Computed values

## triclinic BiInF8 [P-1, triclinic], (001) face, atoms: as cut
HSE06, as a correction to r2SCAN+rVV10 results
IP_HSE06: 11.86 eV
HSE06 electron affinity: 8.19 eV

## tetragonal NaPdSi [P4/nmm, tetragonal]
r²SCAN results
shear elastic modulus: 23 GPa
Young's modulus: 59 GPa

## triclinic AuSc17Ga6O36 [P1, triclinic]
HSE results
calculated band gap: 3.07 eV

## tetragonal RbTi5O4Te2 [P4/mmm, tetragonal]
GGA-PBEsol results
crystal density: 5.20 g/cm³
formation energy with respect to competing phases: 22 meV atom⁻¹
DOS at the Fermi level: 0.52 per eV per atom

## orthorhombic NbGaGe [Cmcm, orthorhombic], (010) face, slab: large
BEEF-vdW, on RPBE's structures results
E_ads(H) from BEEF-vdW: 0.14 eV
E_ads(N) from BEEF-vdW: 0.74 eV
E_ads(H) − E_ads(N) (BEEF-vdW): -0.60 eV

## orthorhombic SrCa2Al6C6 [Pnma, orthorhombic]
r²SCAN results
magnetization M: 0.00 Bohr magnetons per atom

## monoclinic BaCaSi2N4 [P21/c, monoclinic]
r2SCAN+rVV10 results
enthalpy of formation: -1.44 eV per atom

## cubic SrZrO3 [Pm-3m], (100) surface
r2SCAN+rVV10 results
remark: about 1.3 eV more on a face of like energy; the crystal distorts in a learned potential
electron affinity χ from a semilocal functional: 1.00 eV
IE (semilocal DFT): 4.91 eV

## eta-Zr3V3N
r²SCAN results
crystal density: 6.48 g/cm³
formation energy with respect to competing phases: 16 meV atom⁻¹
cohesive energy per atom: 5.70 eV per atom
DOS at the Fermi level: 0.81 per eV per atom

## D022 NbPd3 [I4/mmm, tetragonal]
r2SCAN+rVV10 results
incompressibility: 226 GPa

## monoclinic Pd4Ga3Sn [P21, monoclinic], (100) face, slab: large
r²SCAN results
meta-GGA (r2SCAN) adsorption energy for *C: 4.21 eV
r2SCAN E_ad(CH3): 0.81 eV
ΔE(C*) − ΔE(CH3*) computed with r2SCAN: 3.40 eV

## double hexagonal close-packed lanthanum, (20-21) face
r²SCAN results
work function Φ: 3.03 eV
lab value: La (P63/mmc): work function = 3.3 eV (thermal work function)

## tetragonal ScAl3N4 [I-42m, tetragonal]
r²SCAN results
magnetization M: 0.00 Bohr magnetons per atom

## Th8Zn5Ga3Si10 [P3m1]
r²SCAN results
enthalpy of formation: -0.60 eV per atom

## half-Heusler TaRuSb
HSE results
calculated band gap: 1.29 eV

## monoclinic Ti2Cr2ZnSi7 [C2/c, monoclinic]
r²SCAN results
volume: 13.2 Å^3/atom

## hexagonal Ti3SiB4 [P-6m2, hexagonal]
r²SCAN results
magnetization M: 0.00 Bohr magnetons per atom

## rhombohedral ZnGaPS [R3m, rhombohedral]
r2SCAN+rVV10 results
flatness of the equilibrium crystal shape: 1.01
area-averaged γ of the equilibrium crystal shape (ECS): 0.87 J m-2
equilibrium morphology sphericity: 0.91

## U2ZrO4Cl8 [P-1]
r²SCAN results
incompressibility: 18 GPa

## ZrCo2Si2 [I4/mmm]
r²SCAN results
volume: 13.3 Å^3/atom

## C15 TiFe2 [Fd-3m, cubic]
r²SCAN results
enthalpy of formation: -0.22 eV per atom
lab value: TiFe2 (P63/mmc): formation enthalpy = -87.4 kJ/mol

## orthorhombic BaO3 [Aea2, orthorhombic]
r²SCAN results
incompressibility: 54 GPa

## hexagonal Ge6B7As6N7 [P-6, hexagonal]
HSE results
calculated minimum direct band gap: 2.04 eV
calculated E_gap with SO coupling: 1.66 eV

## tetragonal RbLaIr4Ge2Si2 [P4/mmm, tetragonal]
r²SCAN results
volume: 20.5 Å^3/atom

## La2Cu3O6 [Cmmm]
a learned potential, on slabs that it relaxed and DFT didn't results
Wulff-averaged surface energy from slabs optimized by a machine learning interatomic potential without DFT relaxation: 0.85 J m-2
fractional contribution of the dominant facet family to the Wulff surface area, using MLFF-relaxed rather than DFT-relaxed slabs: 37 %
flatness of the equilibrium crystal shape from slabs relaxed with a machine-learning potential rather than DFT: 1.75
equilibrium crystal shape (ECS) elongation from MLFF-relaxed slabs without DFT relaxation: 1.14
Wulff shape sphericity (MLIP-relaxed slabs, no DFT relaxation): 0.88

## monoclinic K2Na7Ti3AlAs8 [C2, monoclinic]
GGA-PBEsol results
volume: 25.7 Å^3/atom

## YBO3 [R-3c]
r²SCAN results
enthalpy of formation: -3.35 eV per atom

## monoclinic Na2Cu2MgSi2Se6 [C2, monoclinic]
QSGW with the vertex results
bandgap E_g (QSGW + vertex): 3.23 eV
lowest direct QP bandgap (QSGW incl. vertex correction): 3.28 eV

## hexagonal MnV2Se3 [P63/mcm, hexagonal]
r²SCAN results
volume: 18.9 Å^3/atom

## NiMoN2 [P63/mmc]
r²SCAN results
shear elastic modulus: 157 GPa
Young's modulus: 398 GPa

## monoclinic BiZn3O3F5 [P21/m, monoclinic]
DD-r2SCANH with spin-orbit coupling results
E_g^dir − E_g (DD-r2SCANH): 0.03 eV

## trigonal La5Ni2PtGa2Si3BrF [P3m1, trigonal]
r2SCAN+rVV10 results
elongation of the Wulff shape: 1
flatness of the equilibrium crystal shape: 3.19
fractional area of the dominant set of symmetry-equivalent faces on the Wulff polyhedron: 58 %
area-averaged γ of the equilibrium crystal shape (ECS): 0.74 J m-2
ΔE_f (5 nm particle): -1.137 eV per atom
equilibrium morphology sphericity: 0.75